Crystal, Case, Method, Remark, Result
"amorphous multicomponent oxide with In, Ga and Zn cations in a mole ratio of 2:1:2", "O atom (neighbours Ga at 1.83 Å (which has 4 O), Zn at 1.93 Å (5 O), In at 2.27 Å (6 O); H at 2.24 Å; 2.24 Å from the defect) at an O vacancy with one H 2.9 Å away (charge -1; as H on metal; the missing O was bonded to 2 Ga and 1 Zn; the metals nearest to the vacant site are In at 2.1 Å, In at 2.1 Å, Zn at 2.2 Å, Zn at 3.3 Å and Ga at 3.4 Å)", r²SCAN, "not checked against measurements; a learned potential made the glass; it may ionize in a larger cell; metals trap two of the electrons, and in HSE06 such forms are almost never as stable as charge +1; includes a lasting rearrangement of the glass; without the cell's charged background, about 0.2 eV higher per unit of positive charge; with the core hole its sign may differ", initial-state O 1s binding-energy shift (relative to its element's mean in the defect-free film) -0.72 eV; initial-state O 1s binding-energy shift (relative to the same atom without the defect) -1.00 eV
hexagonal gallium nitride, "substitutional K impurity at the Ga site (KGa), charge -1, spin 1/2, about Cs symmetry, nucleus: K with 5 N at 2.33 to 3.12 Å, part of the defect, 2.33 Å from the atom with the most spin", DD-PBE0 on HSE06 geometries, -, quadrupole coupling eQVzz/h of ³⁹K 4.82 MHz; net spin on the atom (in its Voronoi cell) 0.043 electrons
a 4-layer stack of GaS in AbbA BccB AbbA BaaB stacking, "sites lettered from the bottom, anions in capitals", LDA, not checked against measurements, spacing between the facing atomic planes of layers 1 and 2 (from the bottom) 3.013 Å; spacing between the facing atomic planes of layers 2 and 3 (from the bottom) 3.011 Å; spacing between the facing atomic planes of layers 3 and 4 (from the bottom) 3.058 Å
InP (F-43m) with Sc on 1.56% of the In sites (3.1×10²⁰ cm⁻³), "periodic array of neutral dopants, at the undoped r2SCAN+rVV10 lattice, no spin-orbit coupling", r²SCAN, the same calculation in HSE06 missed its lab check, calculated change in the band gap on doping (between the host-like band edges) 0.063 eV
gaseous Te(NH2)(NEt2), name: amido(diethylamido)tellurium, ωB97M-V//ωB97X-D3(BJ), not checked against measurements, vertical ionization energy 7.92 eV; adiabatic electron affinity 0.31 eV; anion vertical detachment energy 1.76 eV
O2 adsorbed on bare Cu(110), "coverage 0.93 per nm², reacted: split into 2 × O (on Cu), 1 O-O bond opened", RPBE, the same calculation in r2SCAN+rVV10 missed its lab check; other products may be lower, reactive adsorption energy from the gas (negative if exothermic) -2.80 eV
amorphous InGaZnO4 with 6.9 OH per nm², "band of the bend of OH bonded to Al and In (one mode per cell) at the reacting site before the step O-H* + O-AlMe2* → (O)2AlMe* + CH4 (earlier: AlMe3 monomer binds at O-H and loses Me as CH4), 1.2 nm² cell", rev-vdW-DF2, "not checked against measurements; one small patch, and a learned potential made the glass", "infrared intensity (per cell, field normal to the surface) 59 km/mol"
corundum-type gallium oxide, "substitutional Fe impurity at the Ga site (FeGa), charge state +2, 3 unpaired electrons, free-carrier scattering neglected, defect concentration 1 × 10²⁰ cm⁻³", PBEsol (partly with r2SCAN force constants) + T-matrix and Boltzmann transport, the same calculation in r2SCAN missed its lab check on dopants that give free carriers; the defect's scattering is probably a little low; leaves out scattering by the defect's spin or reorientation, mean phonon-defect scattering rate from the force-constant change alone (1.5 THz) 1.7 ns⁻¹; mean phonon-defect scattering rate from the force-constant change alone (2 THz) 7.1 ns⁻¹; mean phonon-defect scattering rate from the force-constant change alone (3 THz) 96 ns⁻¹; mean phonon-defect scattering rate from the force-constant change alone (4 THz) 66 ns⁻¹; mean phonon-defect scattering rate from the force-constant change alone (6 THz) 87 ns⁻¹; mean phonon-defect scattering rate from the force-constant change alone (8 THz) 110 ns⁻¹